Computed values

With HSE06, we obtain for Cu$_8$GaGe$_2$ (Immm) a ΔH$_f$ of -0.03 eV/atom. Calculations on LaYSc$_6$ (P$\bar{6}$m2) with r2SCAN yield a ΔH$_f$ of 0.04 eV/atom. Calculations on RuRh$_4$ (I4/m) with mBEEF (remark: doubtful: it includes the strain energy of another functional's geometry) yield a ΔH$_f$ of 0.02 eV/atom. Calculations on Ba$_4$Sr$_2$Ca$_3$ (C2/m) with r2SCAN yield a ΔH$_f$ of 0.03 eV/atom. With HSE06+D3(BJ), we obtain for Nb3Br8 (P-3m1) (remark: doubtful: it includes the strain energy of another functional's geometry) a ΔH$_f$ of -1.23 eV/atom. Calculations on LaIrO$_4$ (P2$_1$/c) with BLYP (remark: doubtful: it includes the strain energy of another functional's geometry) yield a ΔH$_f$ of -2.04 eV/atom. Calculations on Mg$_5$Rh$_6$Sn (Cmmm) with rMS-RPBEl (remark: doubtful: it includes the strain energy of another functional's geometry) yield a ΔH$_f$ of -0.53 eV/atom. With HSE06, we obtain for LuNiAl$_2$ (Cmcm) (remark: doubtful: it includes the strain energy of another functional's geometry) a ΔH$_f$ of -0.71 eV/atom. With r2SCAN, we obtain for USSe (Pnma) a ΔH$_f$ of -1.74 eV/atom. Calculations on Sr4Pd2LiCuAs4 (Imm2) with PBEsol yield a ΔH$_f$ of -0.93 eV/atom. Calculations on Si$_8$Ge$_3$C$_3$Sn$_2$ (Pm) with PBEsol yield a ΔH$_f$ of 0.36 eV/atom. With MS-PBEl, we obtain for Fe$_5$CoAl$_6$ (Cmmm) (remark: doubtful: it includes the strain energy of another functional's geometry) a ΔH$_f$ of -0.37 eV/atom. Calculations on OsRuRh$_8$ (P2/m) with optB88-vdW (remark: doubtful: it includes the strain energy of another functional's geometry) yield a ΔH$_f$ of 0.02 eV/atom. With rVV10, we obtain for TaW$_3$Se$_6$Te$_2$ (Pmm2) a ΔH$_f$ of -0.38 eV/atom. Calculations on BaLaAu$_4$ (P6/mmm) with r²SCAN+SOC (remark: doubtful: it includes the strain energy of another functional's geometry) yield a ΔH$_f$ of -0.86 eV/atom. With PET-MAD-S 1.6 (machine-learned potential), we obtain for Hf2Ti3CN4 (I4mm) a ΔH$_f$ of -1.79 eV/atom.